First-principles data

gas-phase abstraction pathway from TiF<sub>4</sub> + H to TiF<sub>3</sub> + HF | ωB97X-D3(BJ) | reaction entropy change ΔS at 298 K and a pressure of 1 bar 54.0 J/(mol K) | ZPE correction to ΔH<sub>rxn</sub> 15.2 kJ mol⁻¹